Formula & System & Functional & Remark & Result \\
\hline
an adlayer of cod on Ir(100) & 1.19 nm² cell, cod: 1,5-cyclooctadiene & rev-vdW-DF2 & not checked against measurements & mean adsorption energy per adsorbate (negative if bound) (0.8 per nm²) -2.84 eV; mean adsorption energy per adsorbate (negative if bound) (1.7 per nm²) -2.80 eV; mean adsorption energy per adsorbate (negative if bound) (3.4 per nm²) -2.11 eV \\
CsCl-type NiAl Σ3 (111)[1-10] symmetric tilt boundary with Mo replacing Ni & boundary loaded with 7.04 solute atoms per nm² & LAK + Landauer transport & the same calculation in r2SCAN missed its lab check on pure metals' clean boundaries; may not be converged & specific resistance added to the clean boundary's -0.071 fΩ m²; specific resistance 0.647 fΩ m²; mean electron reflection probability 41.1 %; Landauer conductance per area 0.6345 ×10¹⁵ S/m² \\